Computed values

| compound | space group | theory | cell volume per atom [Å3/atom] |
|---|---|---|---|
| RbBiBe2Cl8 | R-3, #148 | r2SCAN+rVV10 | 24.6 |
| La2CoIr3Si4 | P-4m2, #115 | r²SCAN | 17.4 |
| CuBrCl | Cm, #8 | r2SCAN+rVV10 | 23.1 |
| Cs2TlGa3F12 | R-3m, #166 | r²SCAN | 16.5 |